Computed values

HSE06 on r2SCAN+rVV10 geometries run on unsupported (001) nanosheet comprising 6 cationic layers of m-HfO₂ (P21/c), HF uptake: 1 per 26 Å² per face (remark: not checked against measurements; sensitive to the arrangement of H; the k-mesh can miss a band edge) finished: bulk-referenced electron affinity (average of the two surfaces) = 2.96 eV